{"formula": "VMgPI", "sg": "P4/mmm", "xc": "revPBE", "highest spin moment of any atom [Bohr magnetons]": 2.589}
{"formula": "bcc Ta", "xc": "PBEsol", "electronic density of states near the Fermi level (within about 0.2 eV) [states/eV per atom]": 1.305, "mean Fermi velocity ⟨vF⟩ [10⁵ m/s]": 6.147}